DFT results

| Compound | System | Method | Remark | Result |
|---|---|---|---|---|
| melt-quenched amorphous InGaZnO4 (quench rate 270 K/ps) | Zn atom (bonded to 5 O at 1.99 to 2.21 Å), pristine structure from quench run 2 | HSE06 on r2SCAN geometries | such values missed their lab check; a learned potential made the glass | C_Q(⁶⁷Zn) -19.6 MHz |
| non-crystalline In-Zn oxide of metal composition In:Zn = 1:3 | Zn atom (bonded to 4 O at 1.88 to 2.12 Å), pristine structure from quench run 3 | LAK on r2SCAN geometries | such values missed their lab check; a learned potential made the glass | C_Q(⁶⁷Zn) 35.8 MHz |
| non-crystalline Ga-Zn oxide of metal composition Ga:Zn = 1:5 | Zn atom (bonded to 4 O at 1.89 to 2.13 Å) (the lower in coupling of 2 such), pristine structure from quench run 1 | LAK on r2SCAN geometries | such values missed their lab check; a learned potential made the glass | C_Q(⁶⁷Zn) 28.3 MHz |
| amorphous In-Ga-Zn oxide (In:Ga:Zn = 1:3:6) | Zn atom (neighbours O at 1.88, 1.88, 2.11 and 2.25 Å; nearest metal Ga at 2.99 Å; 2.56 Å from the defect) at an O vacancy (charge +2; the missing O was bonded to 1 Ga and 2 Zn; nearest metals Ga at 1.8 Å, Zn at 2.6 Å, Zn at 3.0 Å, Zn at 3.3 Å and Zn at 3.5 Å) | HSE06 on r2SCAN geometries | such values missed their lab check; a learned potential made the glass; includes a lasting rearrangement of the glass | C_Q(⁶⁷Zn) -33.6 MHz; EFG asymmetry parameter η 0.83 |
| non-crystalline In-Zn oxide of metal composition In:Zn = 1:5 | Zn atom (bonded to 4 O; 3.21 Å from the defect) at interstitial H (charge -1; as a hydroxyl; nearest metals Zn at 2.3 Å, Zn at 2.3 Å, Zn at 2.6 Å, Zn at 2.7 Å and Zn at 2.9 Å) | LAK on r2SCAN geometries | such values missed their lab check; a learned potential made the glass; it may ionize in a larger cell; metals trap two of the electrons, and in HSE06 such forms are almost never as stable as charge +1 | C_Q(⁶⁷Zn) 16.2 MHz |
| In-Ga-Zn oxide (amorphous, 10:1:1 metal atomic ratio) | Zn atom (bonded to 4 O; 3.38 Å from the defect) at interstitial H (charge -1; as H on metal; nearest metals In at 1.7 Å, In at 2.2 Å, Zn at 2.3 Å, Zn at 3.4 Å and In at 3.5 Å) | DFT-r2SCAN | such values missed their lab check; a learned potential made the glass; usually not the lowest form at this charge; includes a lasting rearrangement of the glass; the sign means little, as η is near 1 | C_Q(⁶⁷Zn) 20.7 MHz; EFG asymmetry parameter η 0.91 |
| non-crystalline Ga-Zn oxide of metal composition Ga:Zn = 1:2 | Zn atom (bonded to 4 O; 3.96 Å from the defect) at interstitial H (charge -1; as H on metal; nearest metals Zn at 1.6 Å, Zn at 1.8 Å, Zn at 2.8 Å, Zn at 3.2 Å and Ga at 3.3 Å) | DFT-r2SCAN | such values missed their lab check; a learned potential made the glass; usually not the lowest form at this charge; includes a lasting rearrangement of the glass | C_Q(⁶⁷Zn) 15.5 MHz; EFG asymmetry parameter η 0.36 |
| amorphous In-Zn oxide (In:Zn = 1:1) | Zn atom (bonded to 4 O at 1.93 to 1.98 Å), defect-free, quenched sample 4 | HSE06 on r2SCAN geometries | such values missed their lab check; a learned potential made the glass | C_Q(⁶⁷Zn) 18.7 MHz |
| In-Ga-Zn oxide (amorphous, 2:1:2 metal atomic ratio) | Zn atom (bonded to 4 O; 3.75 Å from the defect) at an O vacancy (charge +2; the missing O was bonded to 2 Ga and 1 Zn; nearest metals Zn at 2.1 Å, Ga at 2.3 Å, Ga at 2.8 Å, Zn at 3.1 Å and In at 3.1 Å) | DFT-r2SCAN | such values missed their lab check; a learned potential made the glass | C_Q(⁶⁷Zn) -20.6 MHz; EFG asymmetry parameter η 0.78 |
| In-Ga-Zn oxide (amorphous, 3:1:2 metal atomic ratio) | Zn atom (bonded to 4 O; 3.73 Å from the defect) at an O vacancy holding one H (charge -1; as H on metal; the missing O was bonded to 1 In, 1 Ga and 2 Zn; nearest metals Zn at 1.9 Å, Ga at 1.9 Å, Zn at 2.4 Å, In at 3.2 Å and Ga at 3.4 Å) | HSE06 on r2SCAN geometries | such values missed their lab check; a learned potential made the glass; it may ionize in a larger cell; metals trap two of the electrons, and in HSE06 such forms are almost never as stable as charge +1 | C_Q(⁶⁷Zn) 17.2 MHz |
| In-Ga-Zn oxide (amorphous, 4:2:3 metal atomic ratio) | Zn atom (bonded to 3 O at 1.87 to 1.95 Å), pristine structure from quench run 3 | DFT-r2SCAN | such values missed their lab check; a learned potential made the glass | C_Q(⁶⁷Zn) 53.1 MHz; EFG asymmetry parameter η 0.35 |
| In-Ga-Zn oxide (amorphous, 2:1:3 metal atomic ratio) | Zn atom (bonded to 4 O; 3.83 Å from the defect) at interstitial H (charge -1; as H on metal; nearest metals Ga at 1.7 Å, Zn at 2.0 Å, Zn at 2.4 Å, Zn at 2.8 Å and Zn at 3.2 Å) | DFT-r2SCAN | such values missed their lab check; a learned potential made the glass; usually not the lowest form at this charge | C_Q(⁶⁷Zn) 9.8 MHz; EFG asymmetry parameter η 0.20 |
| non-crystalline In-Zn oxide of metal composition In:Zn = 1:2 | Zn atom (neighbours O at 1.95, 2.00 and 2.06 Å; H at 1.60 Å; nearest metal Zn at 2.71 Å; 1.6 Å from the defect) at an O vacancy holding one H (charge -1; as H on metal; the missing O was bonded to 1 In and 3 Zn; nearest metals In at 1.9 Å, Zn at 1.9 Å, Zn at 2.3 Å, Zn at 2.4 Å and Zn at 3.6 Å) | HSE06 on r2SCAN geometries | such values missed their lab check; a learned potential made the glass; it may ionize in a larger cell; metals trap two of the electrons, and in HSE06 such forms are almost never as stable as charge +1 | C_Q(⁶⁷Zn) 22.8 MHz; EFG asymmetry parameter η 0.65 |
| In-Ga-Zn oxide (amorphous, 3:1:1 metal atomic ratio) | Zn atom (bonded to 5 O; 3.04 Å from the defect) at an O vacancy (charge +2; the missing O was bonded to 2 In and 2 Zn; nearest metals In at 2.2 Å, In at 2.3 Å, Zn at 2.4 Å, Zn at 2.8 Å and Zn at 3.0 Å) | HSE06 on r2SCAN geometries | such values missed their lab check; a learned potential made the glass | C_Q(⁶⁷Zn) -24.4 MHz |
| In-Ga-Zn oxide (amorphous, 2:2:1 metal atomic ratio) | Zn atom (bonded to 4 O; 3.74 Å from the defect) at interstitial H (charge -1; as H on metal; nearest metals Zn at 1.6 Å, In at 1.9 Å, In at 3.0 Å, Zn at 3.3 Å and Zn at 3.3 Å) | LAK on r2SCAN geometries | such values missed their lab check; a learned potential made the glass; usually not the lowest form at this charge; includes a lasting rearrangement of the glass; the sign means little, as η is near 1 | C_Q(⁶⁷Zn) -20.2 MHz |
| In-Ga-Zn oxide (amorphous, 1:4:1 metal atomic ratio) | Zn atom (bonded to 5 O; 3.76 Å from the defect) at interstitial H (charge +1; as a hydroxyl; nearest metals Ga at 2.5 Å, In at 2.7 Å, Ga at 2.8 Å, In at 3.1 Å and Ga at 3.2 Å) | DFT-r2SCAN | such values missed their lab check; a learned potential made the glass; the sign means little, as η is near 1 | C_Q(⁶⁷Zn) -25.8 MHz; EFG asymmetry parameter η 0.98 |
| In-Ga-Zn oxide (amorphous, 1:2:1 metal atomic ratio) | Zn atom (bonded to 5 O; 3.71 Å from the defect) at interstitial H (charge -1; as a hydroxyl; nearest metals In at 2.5 Å, In at 2.6 Å, In at 2.6 Å, Ga at 2.9 Å and In at 3.0 Å) | DFT-r2SCAN | such values missed their lab check; a learned potential made the glass; it may ionize in a larger cell; metals trap two of the electrons, and in HSE06 such forms are almost never as stable as charge +1; includes a lasting rearrangement of the glass | C_Q(⁶⁷Zn) -12.6 MHz; EFG asymmetry parameter η 0.86 |
| In-Ga-Zn oxide (amorphous, 1:1:2 metal atomic ratio) | Zn atom (bonded to 3 O; to 4 O without the defect; 3.28 Å from the defect) at interstitial H (charge -1; as a hydroxyl; nearest metals Ga at 2.5 Å, Zn at 2.8 Å, In at 2.9 Å, Ga at 3.0 Å and Zn at 3.3 Å) | LAK on r2SCAN geometries | such values missed their lab check; a learned potential made the glass; metals trap two of the electrons, and in HSE06 such forms are almost never as stable as charge +1; includes a lasting rearrangement of the glass | C_Q(⁶⁷Zn) 21.7 MHz |
| In-Ga-Zn oxide (amorphous, 2:3:1 metal atomic ratio) | Zn atom (bonded to 5 O; 3.53 Å from the defect) at an O vacancy (charge 0; the missing O was bonded to 1 In and 3 Ga; nearest metals In at 1.8 Å, Ga at 2.0 Å, Ga at 2.3 Å, Ga at 2.3 Å and Zn at 3.5 Å) | DFT-r2SCAN | such values missed their lab check; a learned potential made the glass; the sign means little, as η is near 1 | C_Q(⁶⁷Zn) 19.9 MHz; EFG asymmetry parameter η 0.98 |
| In-Ga-Zn oxide (amorphous, 5:1:6 metal atomic ratio) | Zn atom (bonded to 4 O at 1.92 to 2.08 Å) (the higher in coupling of 2 such), pristine structure from quench run 3 | LAK on r2SCAN geometries | such values missed their lab check; a learned potential made the glass | C_Q(⁶⁷Zn) 22.8 MHz |